| Crystal | Space group | Functional | Remark | Result |
|---|---|---|---|---|
| tetragonal TiGaAl2 | I4/mmm | PET-OMat-S (machine-learned potential) | - | c44 73.64 GPa; Poisson's ratio from the Hill-averaged bulk and shear moduli 0.208; longitudinal sound speed in the polycrystalline material 6.562 km/s; transverse sound velocity vt of the polycrystalline aggregate 3.983 km/s; Debye temperature derived from elastic moduli 520.9 K |
| cubic Ca2CdSi | Fm-3m | HSE06 | - | c44 33.15 GPa; Poisson's ratio from the Hill-averaged bulk and shear moduli 0.214; longitudinal sound speed in the polycrystalline material 4.641 km/s; transverse sound velocity vt of the polycrystalline aggregate 2.798 km/s; Debye temperature derived from elastic moduli 313.4 K |
| tetragonal MgZr2Sn | I4/mmm | MACE-MPA-0 (machine-learned potential) | - | c44 75.03 GPa; Poisson's ratio from the Hill-averaged bulk and shear moduli 0.301; longitudinal sound speed in the polycrystalline material 4.987 km/s; transverse sound velocity vt of the polycrystalline aggregate 2.660 km/s; Debye temperature derived from elastic moduli 317.4 K |
| RbGaH | R-3m | MACE-MPA-0 (machine-learned potential) | doubtful: it relaxed to a cell whose proportions differ from the given one's by over 8% | c44 12.36 GPa; Poisson's ratio from the Hill-averaged bulk and shear moduli 0.253; longitudinal sound speed in the polycrystalline material 2.760 km/s; transverse sound velocity vt of the polycrystalline aggregate 1.588 km/s; Debye temperature derived from elastic moduli 180.0 K |
| tetragonal ScTiAg | P4/nmm | PET-OMAD-S (machine-learned potential) | - | c44 63.71 GPa; Poisson's ratio from the Hill-averaged bulk and shear moduli 0.300; longitudinal sound speed in the polycrystalline material 4.883 km/s; transverse sound velocity vt of the polycrystalline aggregate 2.610 km/s; Debye temperature derived from elastic moduli 327.6 K |
| tetragonal Mg2YRu2 | I4/mmm | SevenNet-0 (machine-learned potential) | - | c44 31.59 GPa; Poisson's ratio from the Hill-averaged bulk and shear moduli 0.389 |
| trigonal Ga2BP3 | P3m1 | PET-OMat-S (machine-learned potential) | - | c44 53.99 GPa; Poisson's ratio from the Hill-averaged bulk and shear moduli 0.240; HV (empirical estimate) 8.948 GPa; longitudinal sound speed in the polycrystalline material 6.741 km/s; transverse sound velocity vt of the polycrystalline aggregate 3.944 km/s; Debye temperature derived from elastic moduli 499.9 K |
| rhombohedral MgCd4SSe4 | R3m | PET-OMAD-S (machine-learned potential) | - | c44 12.42 GPa; Poisson's ratio from the Hill-averaged bulk and shear moduli 0.372; longitudinal sound speed in the polycrystalline material 3.743 km/s; transverse sound velocity vt of the polycrystalline aggregate 1.690 km/s; Debye temperature derived from elastic moduli 189.0 K |
| rhombohedral Au4SiP | R-3m | PET-OMat-S (machine-learned potential) | - | c44 20.30 GPa; Poisson's ratio from the Hill-averaged bulk and shear moduli 0.412; longitudinal sound speed in the polycrystalline material 3.100 km/s; transverse sound velocity vt of the polycrystalline aggregate 1.199 km/s; Debye temperature derived from elastic moduli 152.4 K |
| trigonal Ca2CuZn6 | P-3m1 | SevenNet-l3i5 (machine-learned potential) | - | c44 23.43 GPa; Poisson's ratio from the Hill-averaged bulk and shear moduli 0.387; longitudinal sound speed in the polycrystalline material 3.743 km/s; transverse sound velocity vt of the polycrystalline aggregate 1.606 km/s; Debye temperature derived from elastic moduli 203.9 K |
| tetragonal Hg2GeSiSb4 | I-4 | MACE-MPA-0 (machine-learned potential) | - | c44 15.67 GPa; Poisson's ratio from the Hill-averaged bulk and shear moduli 0.359; longitudinal sound speed in the polycrystalline material 2.924 km/s; transverse sound velocity vt of the polycrystalline aggregate 1.371 km/s; Debye temperature derived from elastic moduli 144.3 K |
| rhombohedral LaPtCuGa | R3m | MACE-MPA-0 (machine-learned potential) | - | c44 21.41 GPa; Poisson's ratio from the Hill-averaged bulk and shear moduli 0.332; longitudinal sound speed in the polycrystalline material 3.291 km/s; transverse sound velocity vt of the polycrystalline aggregate 1.650 km/s; Debye temperature derived from elastic moduli 200.7 K |